When orthorhombic FeTh2Y2C3 (No. 71) is calculated with r2SCAN, the largest atomic moment is 2.17 μB, the magnetisation is 0.00 T, the size of the spin polarisation at Fermi level is 0.0 % and the lead of parallel spins over the best other order is -175.2 meV per magnetic atom. We ran r²SCAN+rVV10 on hexagonal AgCaP (No. 194) and found that its net magnetic moment is 0.00 μB per atom. We ran r2SCAN on PtBe (Pm-3m) and found that its formation energy is -0.77 eV per atom. We ran r²SCAN+rVV10 on tetragonal Hg2CsAsI2 (No. 115) and found that its density is 6.32 g/cm³, its energy above competing phases is 50 meV/atom and its cohesive energy is 2.04 eV/atom. When RbK(BF4)F (P3m1) is calculated with PBEsol, the formation energy is -2.91 eV per atom. When cubic SnRuZrLi (No. 216) is calculated with derived from r²SCAN and from Eliashberg theory (on PBEsol's linear response), the thermodynamic critical field at 0 K is 130 mT. We ran PBEsol, Reuss's bound at 300 K on Zr5AlSn3 (P63/mcm) and found that its Reuss bulk modulus at 300 K by PBEsol is 112.2 GPa. When tetragonal Sn2Ir (No. 139) is calculated with r2SCAN, the net magnetic moment is 0.00 μB per atom. When hexagonal NeHfCl3 (No. 194) is calculated with r²SCAN+rVV10, from the optical spectrum, the plasma energy of the free electrons is 2.61 eV. We ran r2SCAN on tetragonal SrB2C2 (No. 140) and found that its formation energy is -0.38 eV per atom. We ran r²SCAN+rVV10 on CuSe3Cl (C2/m) and found that its volume is 25.5 Å³ per atom. We ran PBEsol on hexagonal AuPt2Ca3As3 (No. 187) and found that its volume is 21.2 Å³ per atom.